Simulation summary

Task: estimate the r2SCAN on r2SCAN+rVV10 geometries result for an F atom (bonded to S; one of 5 alike) of intact adsorbed SF6 on clean α-Al$_2$O$_3$(0001) surface (surface coverage 0.73 nm⁻²).
Answer: range of the initial-state F 1s shifts over the like atoms (highest less lowest) 0.14 eV

Task: estimate the r2SCAN on r2SCAN+rVV10 geometries result for an F atom (bonded to S; one of 5 alike) of intact adsorbed SF6 on bare AlN (10$\bar{1}$0) substrate (surface coverage 1.08 nm⁻²) (remark: at best metastable, as a reacted form is lower).
Answer: range of the initial-state F 1s shifts over the like atoms (highest less lowest) 0.12 eV